First-principles data

[DFT-r2SCAN] Nb4Mo9N14 in P6_3/m, #176: volume = 10.6 Å³/atom